Calculated properties

1. Ce2Li3NpSe6 (space group C2/m): r2SCAN electron density of states mass 1.6 m_e, effective density of conduction states at 300 K 4.9e+19 per cm³, distance to the next conduction band of its spin 0.00 eV, hole density of states mass 25 m_e, effective density of valence states at 300 K 3.2e+21 per cm³, distance to the next valence band of its spin 0.02 eV
2. Al2Se2S (space group Imm2): r²SCAN+rVV10 electron density of states mass 0.43 m_e, effective density of conduction states at 300 K 7.1e+18 per cm³, distance to the next conduction band 0.87 eV, hole mass 1.2 m_e, hole density of states mass 2.0 m_e, effective density of valence states at 300 K 6.9e+19 per cm³
3. Al2S2Se2Sr (space group Cccm): r²SCAN+rVV10 electron density of states mass 0.99 m_e, effective density of conduction states at 300 K 2.5e+19 per cm³, distance to the next conduction band 0.09 eV, hole mass 0.87 m_e, hole density of states mass 1.9 m_e, effective density of valence states at 300 K 6.5e+19 per cm³
4. Cl6K2Mo (space group C2/m): r²SCAN+U+rVV10 electron density of states mass 4.3 m_e, effective density of conduction states at 300 K 2.2e+20 per cm³, distance to the next conduction band of its spin 1.18 eV, hole mass 3.9 m_e, hole density of states mass 3.4 m_e, effective density of valence states at 300 K 1.6e+20 per cm³
5. Cd4O5Zn (space group I4): r2SCAN electron density of states mass 0.15 m_e, effective density of conduction states at 300 K 1.5e+18 per cm³, hole mass 1.1 m_e, hole density of states mass 4.5 m_e, effective density of valence states at 300 K 2.4e+20 per cm³, distance to the next valence band 0.02 eV
6. GdNaO8Se2 (space group P-1): r2SCAN electron density of states mass 1.9 m_e, effective density of conduction states at 300 K 6.3e+19 per cm³, distance to the next conduction band of its spin 0.01 eV, distance to the conduction bottom of the other spin 0.04 eV, hole mass 6.8 m_e, hole density of states mass 7.6 m_e
7. Ga2MgSe4 (space group I-4): r²SCAN+rVV10 electron density of states mass 0.21 m_e, effective density of conduction states at 300 K 2.5e+18 per cm³, distance to the next conduction band 0.72 eV, hole mass 1.1 m_e, hole density of states mass 4.1 m_e, effective density of valence states at 300 K 2.1e+20 per cm³
8. BaAgTaS4 (space group P21/m): r²SCAN+rVV10 electron density of states mass 3.5 m_e, effective density of conduction states at 300 K 1.6e+20 per cm³, distance to the next conduction band 0.03 eV, hole mass 1.7 m_e, hole density of states mass 2.7 m_e, effective density of valence states at 300 K 1.1e+20 per cm³